Calculated properties

[CHGNet 0.3.0 (machine-learned potential)] ordered Sn0.25Si0.75 (#44), under uniaxial strain of +0.8% in the [001] direction: volume = 23.9 Å³ per atom
[PBEsol] CuPt3 (#123): density of states within about 0.2 eV of the Fermi level = 1.379 states/eV per atom, mean Fermi velocity = 3.444 10⁵ m/s, Drude plasma energy (mean over directions) = 7.127 eV, Drude plasma energy (in the basal plane) = 7.494 eV, Drude plasma energy (along c) = 6.328 eV, resistivity times mean free path, ρλ (mean over directions) = 4.929 10⁻¹⁶ Ω m²
[PET-OMat-S+D3(BJ) (machine-learned potential)] InScLaN3 (#44) (remark: doubtful: it relaxed to a cell whose proportions differ from the given one's by over 8%): energy of formation = -1.07 eV per atom
[HSE06] Al3CuNbTa (#160), +2% strain along [1-100], no Poisson relaxation: energy relative to the unstrained cell = 5.586 meV/atom, uniaxial stress, positive in tension = 6.157 GPa